First-principles data

HSE06 on r²SCAN geometries run on a-InZnO (In:Zn = 2:1), In atom (neighbours O at 1.99, 2.07 and 2.10 Å; nearest metal In at 2.99 Å; 2.8 Å from the defect) at an O vacancy holding one H (charge 0; as H on metal; the missing O was bonded to 3 In; nearest metals In at 2.1 Å, In at 2.2 Å, In at 2.8 Å, In at 2.9 Å and In at 3.5 Å) (remark: a learned potential made the glass; the structure isn't a minimum in HSE06; this form is never the stable one in HSE06) finished: s-projected atomic spin population (PAW sphere) = 0.062 electrons, p-orbital spin population in the atom's PAW sphere = 0.054 electrons, spin-up minus spin-down d occupation in the atom's PAW sphere = 0.011 electrons
r2SCAN run on Si (space group Fd-3m), interstitial As at the 30° Shockley partial, Burgers vector 1/6⟨112⟩, line along ⟨110⟩, glide plane (111), core structure: glide set, with its core atoms paired along the line, one defect per 15.4 Å of line (remark: not checked against measurements) finished: (0/-1) transition level above the bulk valence band maximum for the defect at the dislocation core = 0.46 eV, (+3/0) transition level above the bulk valence band maximum for the defect in bulk material = 0.16 eV, (0/-1) transition level above the bulk valence band maximum for the defect in bulk material = 0.51 eV
r2SCAN run on amorphous In-Ga oxide (In:Ga = 1:1), O atom (bonded to 2 In and 1 Ga; 3.88 Å from the defect) at interstitial H (charge +1; as a hydroxyl; nearest metals In at 2.5 Å, Ga at 2.7 Å, In at 2.7 Å, In at 2.8 Å and Ga at 2.9 Å) (remark: such values missed their lab check; a learned potential made the glass) finished: C_Q(¹⁷O) = 4.40 MHz, quadrupole asymmetry parameter η = 0.63
PBEsol run on zinc-blende GeSi, platinum interstitial, ordered model, neutral (remark: from a small supercell, whose images affect the defect strongly; rough, as an atom is too loosely held to be harmonic) finished: smallest eigenvalue of the on-site force-constant matrix of Pt = 1.7 eV/Å², Pt self-force constant in the principal direction of intermediate stiffness = 10.2 eV/Å², Pt self-force constant along the stiffest principal axis = 10.2 eV/Å²
RPBE run on diffusion of the Ti self-interstitial along the Σ13 (510)[001] symmetric tilt grain boundary in rock-salt TiN (remark: not checked against measurements) finished: point-defect segregation energy from bulk TiN (negative if exothermic) = -8.05 eV
binary-encounter-Bethe (BEB) theory on Hartree-Fock orbitals with an ωB97M-V threshold run on gaseous P(OH), name: hydroxophosphorus (remark: this method missed its lab check) finished: total electron-impact ionization cross section at the peak = 5.23 Å²
r²SCAN+rVV10 run on amorphous As2Se3, one CO2 molecule, at one cell's lowest site, centred 2.96 Å from the nearest atom of the undisturbed glass, closest contact O to As 3.15 Å (remark: not checked against measurements; a learned potential made the glass) finished: dissolution energy (referenced to the free gas, negative if favorable) = -0.46 eV, ZPE correction to the solution energy = 0.02 eV
r2SCAN run on a-InGaO (In:Ga = 1:5), O atom (bonded to 2 In and 2 Ga; 3.85 Å from the defect) at an O vacancy holding two H (charge 0; as two H on metals; the missing O was bonded to 1 In and 2 Ga; nearest metals Ga at 2.0 Å, In at 2.0 Å, Ga at 2.4 Å, Ga at 3.0 Å and Ga at 3.2 Å) (remark: such values missed their lab check; a learned potential made the glass) finished: C_Q(¹⁷O) = -2.12 MHz, quadrupole asymmetry parameter η = 0.70
r²SCAN molecular dynamics run on monoclinic HfO2(-111) with oxygen replaced by sulfur at 0.8 per nm², starting from the clean surface, recoil ejection of S from the surface, kick along the outward normal to the S atom, which has 3 S-Hf bonds to the surface and is outermost, 1.31 nm² cell at 0 K (remark: not checked against measurements) finished: threshold recoil energy = 8.47 eV, ratio of the recoil energy threshold to the removal energy with atoms held fixed = 1.08
optB88-vdW on rev-vdW-DF2 geometries run on bare (110) surface of NiAl, ordered monolayer of the carboxylic acid C11H5F17O2 (R-COOH → RCOO* + ½ H2, R = 1H,1H,2H,2H-perfluorodecyl), 2.47 molecules per nm², 2 per cell (remark: not checked against measurements; noisy by about 0.05 eV) finished: Φ_bare = 4.87 eV
rev-vdW-DF2 run on fragmentation of adsorbed SiH2I2 into adsorbed SiHI2 and one hydrogen adatom on the Si-terminated (111) face of C54 TiSi2 precovered with fluorine at an areal density of 15.4 atoms/nm², 1.36 nm² cell (remark: this method missed its lab check on clean surfaces' barriers; the layer has a lower arrangement that the search missed; the surface itself rearranges; counts from the reactant's rearranged layer; the top may be too high, as its layer is in a higher form than the reactant's; may include a further rebuilding of the surface) finished: transition-state energy referenced to the vapor-phase reactant = 0.77 eV
RPBE//r²SCAN+rVV10 run on Pd(111) surface carrying 5.1 adsorbed oxygen atoms per nm², with no termination before adsorption, 0.79 nm² cell (remark: a rebuilt layer, which a real surface needn't reach; its electronic state is in doubt; r2SCAN+rVV10 missed its lab check on level shifts; r2SCAN+rVV10's magnetism here may be an artefact) finished: electron work function = 5.50 eV, ΔWF vs. unmodified surface = 0.48 eV
transition-state theory on RPBE//r²SCAN+rVV10 run on a-Si2N2O slab carrying 1.7 NH2, 3.4 OH and 3.4 NH per nm² of surface, etch step (*NH)(*O)SiF2 + HF(g) → (*O)SiF3···*NH2 (HF adding across the Si-N back bond, with a neighbouring group of the surface as the proton's relay; once the site has reacted with 1 HF), at the Si that starts bonded to F at 1.58, F at 1.60, O at 1.62 and N at 1.68 Å, 1.18 nm² cell (remark: r2SCAN+rVV10 missed its lab check on barriers; a higher saddle may lie on the way; its edge-sharing tetrahedra may be unusually reactive; one patch of a glass that a learned potential made; one site of one small amorphous model; the surface is metastable, as it has a lower form) finished: log10 of the reaction rate per free site in s⁻¹ from the gas phase at 1 Torr and 250 °C = -6.2, log10 of the reaction rate per free site in s⁻¹ from the gas phase at 1 Torr and 600 °C = -3.1, log₁₀ of the surface reaction rate constant k (s⁻¹) from the adsorbed state at 25 °C = -12.9, log₁₀ of the surface reaction rate constant k (s⁻¹) from the adsorbed state at 250 °C = -2.2, log₁₀ of the surface reaction rate constant k (s⁻¹) from the adsorbed state at 600 °C = 3.5
r²SCAN on r²SCAN+rVV10 geometries run on bare hexagonal La2O3(0001), F atom (in ClF; bonded to Cl) of reacted ClF3 (split into ClF (on La) and 2 × F (on La)), coverage 0.83 per nm² (remark: other products may be lower; a little less sure, as it converged slowly) finished: Bader charge of F with the core hole (hole charge included) = 0.06 e, change in adsorbate Bader electron population from the ground state to the core-hole state (overestimates electron transfer) = 0.54
transition-state theory on r²SCAN+rVV10 run on ZnSnO3 (amorphous), reaction Zn-O + H2 → Zn-H + H-O of one molecule with one Zn-O bond, at one 1.99 Å bond picked as typical, with the attacked Zn bonded to 4 O, and the leaving O to 4 Zn at angles of 90°, 109° and 113° to the bond (remark: not checked against measurements; a learned potential made the glass; other bonds change too; the search is unsure in glasses with a metal; reducing the cations instead may be far more favourable; includes the molecule's move from another atom, where it may react more easily; a higher saddle may lie on the way; no tunnelling or back reaction) finished: base-10 logarithm of the unimolecular rate constant in s⁻¹ for reaction of the pre-reactive complex at 400 °C = 9.7, base-10 logarithm of the unimolecular rate constant in s⁻¹ for reaction of the pre-reactive complex at 900 °C = 11.2
RPBE on r²SCAN geometries run on titanium aluminum nitride Ti2AlN (space group P6_3/mmc), vanadium interstitial finished: magnetic moment on the V atom = 0.85 μB
HSE06 run on an O vacancy near the interface of HfO2/SiO2 on Si0.5Ge0.5(001) strained to Si, 0.3 Å into the Si0.5Ge0.5 from interface 1, the upper (001) face of Si0.5Ge0.5 against SiO2, total charge +1, reaction: Si-H-Si → Si-Si + H on a nearby anion (remark: one path at one site in one model; not checked against measurements) finished: Ea,fwd = 2.17 eV
PBEsol ΔSCF on HSE06 geometries run on SiO2 layer on the (110) surface of silicon, Si atom (bonded to 3 Si at 2.33 to 2.36 Å; 2.2 Å from the defect's centre; 2.9 Å into the Si from the interface) at a Si vacancy (charge -1; spin moment 1 μB; 2.9 Å into the Si from the interface) in a stack (remark: atoms' shifts narrowly missed their lab check; one small model of the interface; the mean of any spin-split line; the frozen core made Si's shifts 12% too large in test molecules) finished: change in the same atom's Si 2p binding energy on introducing the defect = -0.88 eV
r²SCAN+rVV10//rev-vdW-DF2 run on the reaction SiH2OCH(CH3)2* → CH3CH(CH3)O* + SiH2* on Si/Ti-terminated Ti5Si3(0001) (remark: not checked against measurements; run without spin, with rev-vdW-DF2's change with spin added; the program warned about an electronic state) finished: reaction energy at infinite separation of the adsorbed species = -0.92 eV
rev-vdW-DF2//r²SCAN+rVV10 run on CaF2 (111), ligand transfer F* + TiCl4 → Cl* + TiFCl3, which hands Cl to a top Ca atom (originally bonded to 7 F), 1.52 nm² cell (remark: r2SCAN+rVV10 missed its lab check on barriers; a higher saddle may lie on the way; a more strongly bound state lies off this path) finished: max_(i<j) (Ej − Ei) along the reaction path, including desorption = 0.81 eV
B3LYP-D4/C-PCM run on intermediate in the aqueous cleavage of the Si-H bond of SiH(GeH3)(OH)-H (a cluster model of SiGe) by HF, 3 further explicit waters, etchant at 1 mol/L, associative path; at this point: adduct finished: distance between the central Si and the leaving H = 1.487 Å, Si-F bond length (entering group) = 1.869 Å, angle between the newly formed bond and the leaving-group bond = 89 °
rev-vdW-DF2 run on SiO2(101) (α-cristobalite, 4.9 single silanols/nm²), band of the wag of CH2 bonded to two C (mixed with the twist of CH2 bonded to C and N; rock of CH2 bonded to C and N; the lower in wavenumber of 2 such; one mode per cell) at the reacting site after the step O-H* + SiMe3(NC4H8) → O-SiMe2(NC4H8)* + CH4, 1.6 nm² cell (remark: not checked against measurements; the product may have lower forms) finished: infrared intensity I⊥ (per cell, field perpendicular to the surface plane) = 5.0 km/mol
r2SCAN run on near-interfacial V_O in a stack of nitrided SiO2 on the polar basal planes of 4H-SiC, 2.3 Å into the amorphous SiO2 from interface 1, the Si face, (0001), of 4H-SiC against nitrided SiO2, total charge 0, reaction: among the atoms of Si-Si + HF, a step that breaks Si-Si and F-H and forms Si-H, Si-H and Si-F (remark: one path at one site in one model; not checked against measurements) finished: initial-state energy relative to the isolated neutral site and gas-phase HF = 0.03 eV, energy change from the isolated neutral site and gaseous HF to the final state = 0.18 eV
optB88-vdW on rev-vdW-DF2 geometries run on bare (110) surface of RuAl, ordered monolayer of the phosphonic acid C18H39O3P (R-PO(OH)2 → RPO3H* + ½ H2, R = octadecyl), 3.19 molecules per nm², 2 per cell (remark: not checked against measurements; r2SCAN+rVV10's magnetism here may be an artefact) finished: energy change per molecule on reaction of the gas with the uncoated surface (negative if energy is released) = -4.16 eV